DFT results

According to AM05, a tungsten-on-niobium substitution (WNb) in Cr3Si-type Nb$_3$Pt (1/24 substitution) (remark: doubtful: it includes the strain energy of another functional's geometry) has a substitutional energy of 0.59 eV.
According to DFT-LDA, a (10$\bar{1}$0)-oriented Sc$_3$NiAl$_3$Si$_2$ surface in P$\bar{6}$2m, no. 189 (d$_{slab}$ = 17.0 Å) (remark: doubtful: it includes the strain energy of another functional's geometry) has a surface energy per unit area of 1.65 J/m2.